Calculated properties

Crystal  Space group  System  Functional  Result
cubic Hg2AuPa  Fm-3m  -  DFT (r2SCAN)  volumetric mass density 15.34 g/cm³; energy above the convex hull of competing phases 162 meV/atom; atomisation energy per atom 2.77 eV atom⁻¹; density of states at the Fermi level 0.69 per eV per atom
tetragonal Zn4SiTe6  P-42m  -  r2SCAN+rVV10  volumetric mass density 5.50 g/cm³; energy above the convex hull of competing phases 18 meV/atom; atomisation energy per atom 2.81 eV atom⁻¹
AlAsO4  Pnma  ion: Cr3+, site: Al  NEVPT2  position of the Cr³⁺ ⁴T_2 absorption band 2.00 eV; position of the Cr³⁺ ⁴T_1(⁴F) absorption band 3.16 eV
tetragonal Zn5Cu2Pt13 (001) surface  P4/mmm  -  DFT (r2SCAN)  surface energy per unit area 1.88 J m-2
tetragonal CdCs3H5  I4/mcm  -  r2SCAN+rVV10  magnetization M 0.00 Bohr magnetons per atom
K3GaV2O8  P-3m1  -  DFT (r2SCAN)  atomic volume 14.3 Å^3/atom
monoclinic Nb2CuNaO6  C2/m  -  hybrid DFT (HSE06)  calculated direct gap E_g^dir 2.96 eV
Zr3Hg  Pm-3m  -  DFT (r2SCAN)  E_f -0.16 eV atom⁻¹
TiN metal gate on 2.75 nm of HfO2 over 0.4 nm of SiO2 with 2 aluminum atom(s) in the capping plane and with 3 oxygen-plane and 4 contact-plane sites vacant  -  -  DFT (PBEsol)  work of separation per unit area 7.69 J m-2
In2O3  P-3m1  (0001) surface  r2SCAN+rVV10  surface energy per unit area 0.56 J m-2
Si: the Si(001) surface with 1 Ge and 3 H added, structure a29d19  -  -  Ours   (PBEsol)  E − E_initial 1.21 eV
YRh6P4  P-6  -  DFT (r2SCAN)  atomic volume 14.3 Å^3/atom